Calculated properties

Formula & Symmetry & Case & Functional & Remark & Result \\
\hline
4H-carborundum & P6$_3$mc & Ga$_{Si}$–Cl$_{C}$ center, 4H polytype, charge +2, on the C site with 4 Si at 1.89 Å and the Si site with 4 C at 1.89 to 1.90 Å, atom: C with 3 Si at 1.85 to 1.87 Å and 1 Ga at 1.93 Å, 1.9 Å from the defect & PBEsol ΔSCF on r2SCAN geometries & such values missed their lab check & C 1s core-level shift relative to the same site in the perfect crystal 0.41 eV; C 1s BE shift referenced to the mean over C sites in the pristine host 0.44 eV \\
bare monoclinic ZrO2(-111) & - & C atom (bonded to 3 H and N, and to Zr of the surface) of intact adsorbed HfCp(NMe2)3, coverage 0.75 per nm² & PBEsol ΔSCF on r2SCAN+rVV10 geometries & not checked against measurements & ΔBE(C 1s) vs. C bonded to 3 H and 1 N in HfCp(NMe2)3(g) -0.07 eV \\
clean (0001) surface of ruthenium & - & C atom (bonded to 3 H and C; one of 8 alike) of intact adsorbed Hf(NEt2)4, surface coverage 0.63 nm⁻² & PBEsol ΔSCF on r2SCAN+rVV10 geometries & not checked against measurements & core-level C 1s binding-energy shift (relative to C bonded to 3 H and C in gaseous Hf(NEt2)4, after adding the adsorbate-free surface's work function) -0.21 eV \\
hydroxylated monoclinic HfO2(-111), with 2.3 terminal OH and 2.3 bridging OH per nm² & - & C atom (in C12H14Hf; bonded to 3 H and C; 1.1 Å above the adsorbate-free surface's top heavy atom) of the adsorbed product of the step O-H* + O-Hf(MeCp)2(OMe)* → (O)2Hf(MeCp)2* + MeOH (earlier: Hf(MeCp)2Me(OMe) binds at O-H and loses Me as CH4), coverage 0.76 per nm² & r2SCAN ΔSCF on r2SCAN+rVV10 geometries & not checked against measurements; the product may have lower forms & core-level C 1s binding-energy shift (relative to C bonded to 3 H and C in gaseous Hf(MeCp)2Me(OMe)) -0.21 eV \\
orthorhombic disilicon dinitride oxide & Cmc2$_1$ & V$_{N}$–C$_{N}$ center, charge +2, atom: C with 3 Si at 1.70 to 1.81 Å, part of the defect & HSE06 ΔSCF on r2SCAN geometries & such values missed their lab check & C 1s core-level binding energy shift relative to substitutional C on the N site in charge state -1 3.12 eV \\
α-cristobalite SiO2(101) with 4.9 single silanols per nm² & - & C atom (in a molecule with no bond to the surface; bonded to H and 2 C; one of 5 alike) of intact adsorbed aniline, coverage 0.61 per nm² & PBEsol ΔSCF on r2SCAN+rVV10 geometries & not checked against measurements & C 1s XPS binding-energy shift w.r.t. C bonded to H and 2 C in gas-phase benzenamine, averaged over 5 such atoms 0.25 eV \\
Ir(111), with a quarter layer of O in fcc hollows (2×2) & - & C atom (in C7H9; bonded to 3 C) of the adsorbed product of the step Ru(EtCp)2 → Ru(EtCp)* + EtCp*, coverage 0.98 per nm² & r2SCAN ΔSCF on r2SCAN+rVV10 geometries & not checked against measurements; the product may have lower forms & core-level C 1s binding-energy shift (relative to C bonded to 3 C and Ru in gaseous Ru(EtCp)2, after adding the adsorbate-free surface's work function) -0.71 eV; initial-state part of the C 1s shift (relative to C bonded to 3 C and Ru in gaseous Ru(EtCp)2, after adding the adsorbate-free surface's work function) 2.34 eV; final-state (screening) part of the C 1s shift (relative to C bonded to 3 C and Ru in gaseous Ru(EtCp)2, after adding the adsorbate-free surface's work function) -3.05 eV \\
(111) surface of TiN with a full NH overlayer where the next nitrogen layer would lie & - & C atom (in C7H13N2Ti; bonded to H, 2 C and Ti; one of 5 alike) of the adsorbed product of the step N-Ti(C5H5)(NMe2)2* + NH3 → N-Ti(C5H5)(NH2)(NMe2)* + HNMe2 (earlier: TiCp(NMe2)3 binds at N-H and loses NMe2 as HNMe2), surface coverage 1.08 nm⁻² & r2SCAN ΔSCF on r2SCAN+rVV10 geometries & not checked against measurements; an idealized termination; the product may have lower forms; the hole is probably overscreened in this small cell; a charge-transfer final state, so the main line may lie higher & core-level C 1s binding-energy shift (relative to C bonded to H, 2 C and Ti in gaseous TiCp(NMe2)3, after adding the adsorbate-free surface's work function) -1.79 eV; final-state (screening) part of the C 1s shift (relative to C bonded to H, 2 C and Ti in gaseous TiCp(NMe2)3, after adding the adsorbate-free surface's work function) -1.51 eV \\
hydroxylated alpha-phase Al$_2$O$_3$ (0001) with 15.3 × 10¹⁴ bridging OH groups per cm² & - & C atom (in a molecule with no bond to the surface; bonded to 3 H and C) of intact adsorbed butanal, surface coverage 0.73 nm⁻² & r2SCAN ΔSCF on r2SCAN+rVV10 geometries & not checked against measurements & core-level C 1s binding-energy shift (relative to C bonded to 3 H and C in gaseous butanal) -0.98 eV; initial-state part of the C 1s shift (relative to C bonded to 3 H and C in gaseous butanal) -0.10 eV; final-state (screening) part of the C 1s shift (relative to C bonded to 3 H and C in gaseous butanal) -0.88 eV \\
SiO$_2$ layer on the 4H-SiC(1$\bar{1}$00) surface & - & C atom (bonded to 4 Si at 1.85 to 2.14 Å; 3.0 Å from the defect's centre; 3.8 Å into the 4H-SiC from the interface) at a C vacancy (charge -2; 5.6 Å into the 4H-SiC from the interface) in a stack & r2SCAN ΔSCF on HSE06 geometries & atoms' shifts narrowly missed their lab check; one small model of the interface & C 1s binding energy minus its average over interior sites of the 4H-SiC without the defect -1.38 eV \\
clean (001) face of TiSi$_2$ in the C54 structure & - & C atom (bonded to 4 C) of intact adsorbed dicobalt hexacarbonyl tert-butylacetylene, surface coverage 0.64 nm⁻² & RPBE ΔSCF on r2SCAN+rVV10 geometries & not checked against measurements; the thin slab distorts; the surface is metastable, as it has a lower form; partly dissociated, with a bond stretched by over 18%; a charge-transfer final state, so the main line may lie higher & core-level C 1s binding-energy shift (relative to C bonded to 4 C in gaseous CCTBA, after adding the adsorbate-free surface's work function) -2.21 eV \\
bare β-Ga$_2$O$_3$ (010) surface & - & C atom (in CH3AlCl; bonded to 3 H and Al) of reacted AlMe2Cl (split into CH3AlCl (on Ga and O) and CH3 (on Ga)), surface coverage 0.73 nm⁻² & PBEsol ΔSCF on r2SCAN+rVV10 geometries & not checked against measurements; the surface is metastable, as it has a lower form; other products may be lower & ΔBE(C 1s) vs. C bonded to 3 H and Al in AlMe2Cl(g) -0.60 eV \\
clean (100)-oriented MgO surface & - & C atom (bonded to 3 H and N; one of 2 alike) of intact adsorbed SiH3(NMe2), surface coverage 0.71 nm⁻² & HSE06 ΔSCF on r2SCAN+rVV10 geometries & not checked against measurements & core-level C 1s binding-energy shift (relative to C bonded to 3 H and N in gaseous SiH3(NMe2)) -1.54 eV \\
clean (110) surface of tungsten & - & C atom (bonded to 3 H and Al, and to W of the surface) of intact adsorbed AlMe2(OiPr), surface coverage 0.88 nm⁻² & RPBE ΔSCF on r2SCAN+rVV10 geometries & not checked against measurements; at best metastable, as a reacted form is lower & core-level C 1s binding-energy shift (relative to C bonded to 3 H and Al in gaseous AlMe2(OiPr), 1.95 Å from its heavy neighbour, after adding the adsorbate-free surface's work function) -1.44 eV \\
bare Pt(111) & - & C atom (in CO; bonded to O, and to Pt of the surface) of reacted Mo(CO)6 (split into C5MoO5 (on Pt) and CO (on Pt)), coverage 0.94 per nm² & r2SCAN ΔSCF on r2SCAN+rVV10 geometries & not checked against measurements; other products may be lower & C 1s core-level shift (work function of the adsorbate-free surface added) with respect to C bound to O and Mo in gaseous molybdenum hexacarbonyl -0.97 eV; initial-state part of the C 1s shift (relative to C bonded to O and Mo in gaseous hexacarbonylmolybdenum, after adding the adsorbate-free surface's work function) 1.36 eV; final-state (screening) part of the C 1s shift (relative to C bonded to O and Mo in gaseous hexacarbonylmolybdenum, after adding the adsorbate-free surface's work function) -2.33 eV \\
clean Ge(100)-p(2×2) surface with asymmetric dimers & - & C atom (in C2H6N; bonded to 3 H and N; one of 2 alike) of the adsorbed product of the step Zr(NMe2)4 → Zr(NMe2)3* + NMe2*, surface coverage 0.78 nm⁻² & r2SCAN ΔSCF on r2SCAN+rVV10 geometries & not checked against measurements; the product may have lower forms & C 1s core-level binding-energy shift relative to C bonded to 3 H and N in gaseous Zr(NMe2)4, averaged over 8 such atoms -0.86 eV; initial-state part of the C 1s shift (relative to C bonded to 3 H and N in gaseous Zr(NMe2)4, a mean over 8 such atoms) 0.80 eV; relaxation (final-state) contribution to the C 1s core-level shift relative to C bonded to 3 H and N in gaseous Zr[N(CH3)2]4, mean over 8 such atoms -1.66 eV \\
clean (110) surface of molybdenum & - & C atom (bonded to H, 2 C and Hf, and to Mo of the surface) of intact adsorbed Hf(MeCp)2Me(OMe), surface coverage 0.65 nm⁻² & RPBE ΔSCF on r2SCAN+rVV10 geometries & not checked against measurements; partly dissociated, with a bond stretched by over 18%; at best metastable, as a reacted form is lower & core-level C 1s binding-energy shift (relative to C bonded to H, 2 C and Hf in gaseous Hf(MeCp)2Me(OMe), a mean over 4 such atoms, after adding the adsorbate-free surface's work function) -0.51 eV \\
clean (110)-oriented RuAl surface & - & C atom (bonded to H, 2 C and Ru, and to Ru of the surface) of intact adsorbed (2,4-dimethylpentadienyl)(ethylcyclopentadienyl)ruthenium, surface coverage 1.00 nm⁻² & PBEsol ΔSCF on r2SCAN+rVV10 geometries & not checked against measurements; partly dissociated, with a bond stretched by over 18% & core-level C 1s binding-energy shift (relative to C bonded to H, 2 C and Ru in gaseous Ru(EtCp)(dmpd), 1.42, 1.43 and 2.20 Å from its heavy neighbours, after adding the adsorbate-free surface's work function) -0.18 eV \\
Si(100)-(2×1), with one H on each dimer atom & - & C atom (in C13H17HfO; bonded to 3 H and C; 3.8 Å above the adsorbate-free surface's top heavy atom) of the adsorbed product of the step Si-H* + Hf(MeCp)2Me(OMe) → Si-Hf(MeCp)2(OMe)* + CH4, coverage 0.85 per nm² & PBEsol ΔSCF on r2SCAN+rVV10 geometries & not checked against measurements; the product may have lower forms & core-level C 1s binding-energy shift (relative to C bonded to 3 H and C in gaseous Hf(MeCp)2Me(OMe)) -0.40 eV \\
adsorbate-free (100) surface of Si$_{0.5}$Ge$_{0.5}$ with p(2×2)-ordered tilted dimers & - & C atom (bonded to 3 H and C; one of 2 alike) of intact adsorbed iPrOH, surface coverage 0.82 nm⁻² & r2SCAN ΔSCF on r2SCAN+rVV10 geometries & not checked against measurements; one random arrangement of the alloy & C 1s CLS referenced to C bonded to 3 H and C in the free iPrOH molecule, mean of 2 such atoms -0.47 eV; initial-state part of the C 1s shift (relative to C bonded to 3 H and C in gaseous iPrOH, a mean over 2 such atoms) 1.30 eV; final-state (screening) part of the C 1s shift (relative to C bonded to 3 H and C in gaseous iPrOH, a mean over 2 such atoms) -1.77 eV \\
C & Fd-3m & Be on C's site next to N on C's site, charge -1, atom: C with 3 C at 1.51 Å and 1 Be at 1.64 Å, 1.6 Å from the defect & PBEsol ΔSCF on r2SCAN geometries & such values missed their lab check; one k-point can split like atoms by about 0.3 eV & C 1s BE shift vs. pristine crystal -3.25 eV \\
adsorbate-free hexagonal La$_2$O$_3$(0001) & - & C atom (bonded to O and 2 C) of intact adsorbed hexafluoroacetylacetone (enol), surface coverage 0.83 nm⁻² & r2SCAN ΔSCF on r2SCAN+rVV10 geometries & not checked against measurements; a little less sure, as it converged slowly & XPS chemical shift of C 1s referenced to C bound to O and 2 C in gaseous Hhfac, with bond lengths to heavy atoms of 1.31, 1.36 and 1.52 Å -2.75 eV; final-state (screening) part of the C 1s shift (relative to C bonded to O and 2 C in gaseous Hhfac, 1.31, 1.36 and 1.52 Å from its heavy neighbours) -1.17 eV \\
β-Si3N4(0001) with 6.0 NH2 and 6.0 NH per nm² & - & C atom (in a molecule with no bond to the surface; bonded to 3 H and N; one of 6 alike) of intact adsorbed HfCp(NMe2)3, coverage 0.67 per nm² & HSE06 ΔSCF on r2SCAN+rVV10 geometries & not checked against measurements & ΔBE(C 1s) vs. C bonded to 3 H and 1 N in HfCp(NMe2)3(g) -0.60 eV \\
bare Pd(111) & - & C atom (in CH3; bonded to 3 H, and to Pd of the surface) of the adsorbed product of the step AlMe3 → AlMe2* + Me*, coverage 0.95 per nm² & PBEsol ΔSCF on r2SCAN+rVV10 geometries & not checked against measurements; the product may have lower forms & C 1s CLS (reference: C bonded to 3 H and Al in TMAl gas, WF of the adsorbate-free surface added) -1.13 eV \\
clean (10$\bar{1}$0)-oriented GaN surface & - & C atom (bonded to O and 2 C, and to N of the surface) of intact adsorbed acetylacetone (enol), surface coverage 1.01 nm⁻² & PBEsol ΔSCF on r2SCAN+rVV10 geometries & not checked against measurements; at best metastable, as a reacted form is lower & C 1s photoelectron peak shift on the binding-energy scale, measured from C bonded to O and 2 C in Hacac vapour with heavy neighbours 1.31, 1.38 and 1.49 Å away -0.59 eV \\
gaseous carbon dioxide (CO2) & - & C atom (bonded to 2 O), single molecule in vacuum & all-electron r2SCAN ΔSCF on r2SCAN+rVV10 geometries & - & E$_B$(C 1s) − E$_B$(C 1s of C bonded to 4 H in gas-phase CH$_4$) 6.70 eV \\
bare Ta(110) & - & C atom (in C14H17Ru; bonded to H and 2 C, and to 3 Ta of the surface) of reacted Ru(EtCp)2 (split into C14H17Ru (on Ta) and H (on Ta)), coverage 0.81 per nm² & PBEsol ΔSCF on r2SCAN+rVV10 geometries & not checked against measurements; other products may be lower & core-level C 1s binding-energy shift (relative to C bonded to H, 2 C and Ru in gaseous Ru(EtCp)2, the higher in binding energy of 2 such, after adding the adsorbate-free surface's work function) -0.42 eV \\
hydroxylated bixbyite In$_2$O$_3$(111) surface with 3.4 bridging OH groups per nm² & - & C atom (in C9H17N2Zr; bonded to H, 2 C and Zr; one of 5 alike) of the adsorbed product of the step O-H* + ZrCp(NMe2)3 → O-Zr(C5H5)(NMe2)2* + HNMe2, surface coverage 0.56 nm⁻² & HSE06 ΔSCF on r2SCAN+rVV10 geometries & not checked against measurements; the product may have lower forms & core-level C 1s binding-energy shift relative to C bonded to H, 2 C and Zr in gaseous ZrCp(NMe2)3 -0.32 eV \\
clean (100) surface of copper & - & C atom (bonded to 3 H and N; one of 4 alike) of intact adsorbed SiMe2(NMe2)2, surface coverage 0.99 nm⁻² & RPBE ΔSCF on r2SCAN+rVV10 geometries & not checked against measurements; the hole is probably overscreened in this small cell & work-function-corrected C 1s BE shift (adsorbate-free surface Φ added) relative to C bonded to 3 H and N in gas-phase Me2Si(NMe2)2 -0.60 eV \\
adsorbate-free wurtzite-type ZnO(10$\bar{1}$0) & - & C atom (in C2H6Ga; bonded to 3 H and Ga; one of 2 alike) of the adsorbed product of the step GaMe3 → GaMe2* + Me*, surface coverage 0.75 nm⁻² & PBEsol ΔSCF on r2SCAN+rVV10 geometries & not checked against measurements; the product may have lower forms & C 1s core-electron binding energy shift (ΔCEBE) from C attached to 3 H and one Ga in gaseous Me3Ga -0.72 eV \\
clean (111)-oriented Cu$_2$O surface & - & C atom (bonded to 3 H and C) of intact adsorbed acetic acid, surface coverage 0.81 nm⁻² & HSE06 ΔSCF on r2SCAN+rVV10 geometries & not checked against measurements; another termination may be more stable; the surface is metastable, as it has a lower form; includes a rearrangement of the slab; less sure, as electrons probably drifted into a level that the hole pulls down & BE(C 1s) − BE(C 1s, C bonded to 3 H and C in AcOH gas) -0.33 eV \\
bare Rh(111) & - & C atom (bonded to 3 H and N; one of 6 alike) of intact adsorbed Al(NMe2)3, coverage 1.01 per nm² & RPBE ΔSCF on r2SCAN+rVV10 geometries & not checked against measurements & core-level C 1s binding-energy shift (relative to C bonded to 3 H and N in gaseous Al(NMe2)3, after adding the adsorbate-free surface's work function) -0.67 eV \\